Computed values

crystal & space group & system & observed & method & remark & result \\
\hline
TaRuCoGa & F-43m, cubic & - & - & HSE06 & - & electronic DOS in a window of about ±0.4 eV centered on the Fermi energy 0.270 states/eV per atom; spin polarisation near the Fermi level 97.45 %; largest local magnetic moment (spin contribution) 1.481 μ_B \\
LaRh6Ge4 & P-6m2 & - & - & PBEsol & - & electronic DOS in a window of about ±0.4 eV centered on the Fermi energy 0.412 states/eV per atom \\
TiHf2VO8 & C222, orthorhombic & same cell size and shape as TiHf2NbO8 & - & SOGGA11 & - & electronic DOS in a window of about ±0.4 eV centered on the Fermi energy 0.307 states/eV per atom; spin polarisation near the Fermi level 91.18 %; largest local magnetic moment (spin contribution) 0.922 μ_B \\
Ge3Sc2Se3Te3 & R3m & at 4 GPa & - & MS-PBEl & - & electronic DOS in a window of about ±0.4 eV centered on the Fermi energy 0.218 states/eV per atom \\
copper dibromide & Pa-3, cubic & - & - & r2SCAN & - & electronic DOS in a window of about ±0.4 eV centered on the Fermi energy 0.688 states/eV per atom; spin polarisation near the Fermi level -46.16 % \\
Co3PtPd & R3m, rhombohedral & ferromagnetic (11-20) planes stacked antiferromagnetically & - & r2SCAN & - & electronic DOS in a window of about ±0.4 eV centered on the Fermi energy 0.948 states/eV per atom; largest local magnetic moment (spin contribution) 2.006 μ_B \\
CoAuAgIn & I-4m2, tetragonal & pressure: 3 GPa & - & PBEsol & - & electronic DOS in a window of about ±0.4 eV centered on the Fermi energy 0.775 states/eV per atom; largest local magnetic moment (spin contribution) 1.161 μ_B \\
FeZrF6 & Fm-3m, cubic & - & - & v2-sregTM & - & electronic DOS in a window of about ±0.4 eV centered on the Fermi energy 0.505 states/eV per atom; spin polarisation near the Fermi level -100 %; largest local magnetic moment (spin contribution) 3.725 μ_B \\
Sn3Ge5Si6 & Cm, monoclinic & - & - & LDA & - & electronic DOS in a window of about ±0.4 eV centered on the Fermi energy 0.089 states/eV per atom \\
WTi2IrO8 & Cmm2, orthorhombic & -0.75% [001] uniaxial strain & - & MGGAC & - & electronic DOS in a window of about ±0.4 eV centered on the Fermi energy 0.201 states/eV per atom \\
TiNi3Ge2 & P63/mmc & - & - & SCAN & - & electronic DOS in a window of about ±0.4 eV centered on the Fermi energy 0.668 states/eV per atom \\
manganese mononitride & I4/mmm, tetragonal & (001) plane strained biaxially by +2%, remaining dimensions unchanged & unstrained MnN (θ, tetragonally distorted rocksalt, I4/mmm): ordered moment = 3.3 μB (for Mn, 298 K, neutron powder diffraction) & LDA & - & electronic DOS in a window of about ±0.4 eV centered on the Fermi energy 0.690 states/eV per atom; largest local magnetic moment (spin contribution) 2.520 μ_B; MAE (positive for easy axis) 0.022 meV/atom; E_MCA/V (easy axis positive) 0.411 MJ/m³; orbital moment of the most magnetic element -0.001 μ_B; ΔE vs. the undeformed cell 10.65 meV/atom \\
Co5PtAl6 & Cmmm, orthorhombic & - & - & r2SCAN & - & electronic DOS in a window of about ±0.4 eV centered on the Fermi energy 0.378 states/eV per atom; spin polarisation near the Fermi level 39.03 %; largest local magnetic moment (spin contribution) 0.735 μ_B \\
Cr3Rh13 & Amm2 & at 8 GPa & - & r2SCAN & - & electronic DOS in a window of about ±0.4 eV centered on the Fermi energy 1.056 states/eV per atom; spin polarisation near the Fermi level 13.76 % \\
BaMn2N3 & Cmcm, orthorhombic & - & - & PBEsol & - & electronic DOS in a window of about ±0.4 eV centered on the Fermi energy 0.586 states/eV per atom \\
YPo & R-3m, rhombohedral & - & - & r2SCAN & - & electronic DOS in a window of about ±0.4 eV centered on the Fermi energy 0.673 states/eV per atom; maximum zone-centre phonon frequency ω_max of the modelled cell 146.6 cm-1 \\
Zr4RhGa & P4/mcc, tetragonal & same cell size and shape as Zr4CoGa & - & r2SCAN & - & electronic DOS in a window of about ±0.4 eV centered on the Fermi energy 1.112 states/eV per atom \\
Ti2MoCo6Al3 & P4/mmm, tetragonal & - & - & r2SCAN & - & electronic DOS in a window of about ±0.4 eV centered on the Fermi energy 0.461 states/eV per atom; spin polarisation near the Fermi level 32.52 %; largest local magnetic moment (spin contribution) 1.243 μ_B \\
Ir3CuZn4 & Fmmm & - & - & r2SCAN & - & electronic DOS in a window of about ±0.4 eV centered on the Fermi energy 0.395 states/eV per atom \\
Co7Ni5 & Pmm2 & +3% uniaxial strain along [001], other dimensions held & - & PBEsol & - & electronic DOS in a window of about ±0.4 eV centered on the Fermi energy 1.170 states/eV per atom; spin polarisation near the Fermi level -65.30 %; largest local magnetic moment (spin contribution) 1.727 μ_B; ΔE vs. the undeformed cell 9.507 meV/atom; uniaxial stress (tension positive) 9.291 GPa \\
BaSrZrTaO6 & P4/nmm, tetragonal & under +1.5% shear between [001] and [110] & - & PBEsol & - & electronic DOS in a window of about ±0.4 eV centered on the Fermi energy 0.189 states/eV per atom; ΔE vs. the undeformed cell 0.651 meV/atom; shear stress τ 0.990 GPa \\
VPt3Se6Te2 & P3m1, trigonal & +2% [11-20] uniaxial strain & - & LDA & doubtful: the cells may differ in a second way, such as a distortion that only some of them made, so their differences needn't come from the stated change & electronic DOS in a window of about ±0.4 eV centered on the Fermi energy 0.467 states/eV per atom \\
Hf2SnV2Se10 & P-3m1, trigonal & - & - & r2SCAN+rVV10 & - & electronic DOS in a window of about ±0.4 eV centered on the Fermi energy 0.334 states/eV per atom; spin polarisation near the Fermi level 71.91 %; largest local magnetic moment (spin contribution) 1.500 μ_B \\
CoNiAlSi2 & Cm, monoclinic & - & - & HSE12s & - & electronic DOS in a window of about ±0.4 eV centered on the Fermi energy 0.181 states/eV per atom \\
W3VSe8 & P-6m2, hexagonal & - & - & rev-vdW-DF2 & - & electronic DOS in a window of about ±0.4 eV centered on the Fermi energy 0.205 states/eV per atom; spin polarisation near the Fermi level -11.48 %; largest local magnetic moment (spin contribution) 0.828 μ_B \\
IrCo5Ni & Cmmm & - & - & r2SCAN & - & electronic DOS in a window of about ±0.4 eV centered on the Fermi energy 0.914 states/eV per atom; spin polarisation near the Fermi level -49.03 %; largest local magnetic moment (spin contribution) 2.014 μ_B \\
Sr4Cr3O10 & I4/mmm, tetragonal & (001) plane strained biaxially by +1.6%, remaining dimensions unchanged & - & PBEsol & not the ground state & electronic DOS in a window of about ±0.4 eV centered on the Fermi energy 0.479 states/eV per atom; spin polarisation near the Fermi level 90.85 %; largest local magnetic moment (spin contribution) 1.878 μ_B; ΔE vs. the undeformed cell 6.179 meV/atom; mean in-plane normal stress in the tension-positive convention 5.075 GPa \\
UWB4 & Cmmm, orthorhombic & - & - & r2SCAN & - & electronic DOS in a window of about ±0.4 eV centered on the Fermi energy 0.476 states/eV per atom; spin polarisation near the Fermi level 27.62 % \\
HfZrTi2Nb4Ge4 & Amm2, orthorhombic & -1% [100] uniaxial strain & - & PBEsol & - & electronic DOS in a window of about ±0.4 eV centered on the Fermi energy 0.542 states/eV per atom; ΔE vs. the undeformed cell 1.681 meV/atom; uniaxial stress (tension positive) -2.967 GPa \\
Ti6Mo7 & R-3m, rhombohedral & - & - & LDA & - & electronic DOS in a window of about ±0.4 eV centered on the Fermi energy 1.030 states/eV per atom \\
Ru2Co2Al7 & C2/m, monoclinic & - & - & BEEF-vdW & - & electronic DOS in a window of about ±0.4 eV centered on the Fermi energy 0.589 states/eV per atom \\
Ni8AuInSn2 & P3m1, trigonal & - & - & WC & - & electronic DOS in a window of about ±0.4 eV centered on the Fermi energy 0.919 states/eV per atom \\